Q: What does PET-OMat-S (machine-learned potential) give for the (110) facet of Y$_2$ScInN$_4$ (yttrium scandium indium nitride) (P4mm, No. 99) (11.9 Å slab)?
A: The γ$_{surf}$ is 0.83 J m-2.

Q: What does rev-vdW-DF2 give for a Bi$_\text{Zr}$ center in HfZrCN (R3m, No. 160) (25% Bi doping)?
A: The density of states N(E) averaged over approximately E$_F$ ± 0.4 eV is 0.210 states/eV per atom.

Q: What does DFT (PBEsol) give for TaNbRe$_2$Si$_8$ (tantalum niobium rhenium silicide) (P-1, No. 2) (remark: doubtful: it includes the strain energy of another functional's geometry)?
A: The formation energy referenced to the C2/m phases of NbReSi$_4$ and TaReSi$_4$ is -0.183 meV atom⁻¹.

Task: estimate the SCAN result for a Sn$_\text{Al}$ center (next to 9 Al and 3 Cu) in intermetallic CuAl$_3$ (C2/m, No. 12) (1 out of 27).
Answer: density of states N(E) averaged over approximately E$_F$ ± 0.4 eV 0.344 states/eV per atom